First-principles data

HSE03 predicts that the (100) facet of gallium aluminum phosphide (Ga2Al3P5) in C2, monoclinic (17.3 Å film) has a VBM depth below vacuum of 5.5 eV.
PBEsol+DMFT gives FeAl6 intermetallic in Cmcm, orthorhombic a max. long-lived d moment (PM state) of 0.096 μ_B and a largest instantaneous d-shell magnetic moment of 1.631 μ_B.
HSE06 gives Cr_Ge (site 2 of 2) in trigermanium tetranitride (Ge3N4) in P31c, trigonal (1 in 12) a ΔE_sub of 0.3 eV.
LDA gives a nanosheet of SnGeBi4Te8 a VBM depth below vacuum of 5.1 eV.
PBEsol gives the (100) facet of tetragonal double perovskite strontium zinc tungstate (11.1 Å film) an EA of 3.3 eV.
HISS predicts that the (010) facet of Hf3Rh2CuGaAl2 in Amm2, orthorhombic (18.5 Å film) has a calculated energy gap of 0.0 eV.
HSE06 predicts that Cr_Mn in a sheet of vanadium manganese telluride (VMn3Te8) (1 in 9) has a WF of 5.4 eV.
optB88-vdW predicts that the (11-20) surface of YScAu2Ga2 in P-3m1 (8.8 Å film) (remark: doubtful: it includes the strain energy of another functional's geometry) has a surface energy per unit area of 1.5 J/m^2.
HSE06 predicts that a nanosheet of SrInBF6 in P1, triclinic (2 layers) has a calculated energy gap of 2.8 eV.
PBEsol+DMFT predicts that the (10-11) surface of Co5Te6 in R-3 (10.8 Å film) has a calculated energy gap of 0.0 eV.
r2SCAN gives the (100) facet of chromium diphosphide (CrP2) in C2/m, monoclinic (10.6 Å film) a surface energy per unit area of 1.5 J/m^2.
HSE06 predicts that the (010) facet of Hg2Zn3Se3Te2 in Cm, monoclinic (4.2 Å film) has an avg. NN distance rNN of 2.477 angstrom, a slab thickness d between the centres of the outermost atoms of 2.870 angstrom and a minimum nearest-neighbour distance of 2.383 angstrom.
r2SCAN+rVV10 gives P_C (next to 5 Hf and 1 Zr) in Hf3ZrC2N2 in P4mm, tetragonal (1 in 8) a D(E) averaged from about 0.4 eV below to about 0.4 eV above EF of 0.222 states/eV per atom.
r2SCAN+rVV10 gives a sheet of TaMn2S6 in C2/m (1 layer) an avg. NN distance rNN of 2.346 angstrom, a thickness excluding van der Waals radii of 2.949 angstrom, a cell parameter a of 3.347 angstrom and a b of 17.22 angstrom.
MACE-MPA-0 (machine-learned potential) gives beryllium magnesium zinc sulfide (Be2MgZn5S8) in Amm2, orthorhombic an isotropic aggregate VS of 3.199 km s⁻¹ and a ΘD (elastic) of 399.0 K.
r2SCAN gives the (001) facet of CaMg3Zn intermetallic in P2_1/m, monoclinic (7.8 Å film) a WF of 3.1 eV.
r2SCAN gives Zn_i^× in mercury zinc selenide (HgZn5Se6) in R3, rhombohedral (24-atom cell) a greatest distance moved by any host atom of 1.177 angstrom.
r2SCAN predicts that lanthanum aluminium oxide (LaAlO3) in Imma, orthorhombic (remark: doubtful) has a harmonic mean of the directional hole effective masses of 1.581 m₀.
r2SCAN gives In4Al2B2SbAs7 in Cm, monoclinic a cell volume per atom of 24 A^3/atom.
r2SCAN gives Sr_La in lanthanum cobalt boride (LaCo4B4) in P4_2/n, tetragonal (1 in 4) a cell parameter a of 7.079 angstrom, a c-axis lattice parameter of 3.765 angstrom, a mean dopant-site bond length (CN = 16) of 2.903 angstrom and a ΔV/V (per-atom volumes) of -0.327 %.
PBEsol predicts that Cd_Ga in Sc3Rh4Ga intermetallic in R-3m, rhombohedral (1 in 4) has a ΔE_sub of 1.1 eV.
r2SCAN predicts that Zr4TiZn5 in P4/mmm has a cell volume per atom of 18 A^3/atom.
PBEsol predicts that V3Cr3W2 intermetallic in R-3m, rhombohedral has a cell volume per atom of 13 A^3/atom.
HSE06 gives S_O (3-fold site) in yttrium bismuth oxide (Y6BiO12) in R-3, rhombohedral (8.33% S) a D(E) averaged from about 0.4 eV below to about 0.4 eV above EF of 0.120 states/eV per atom.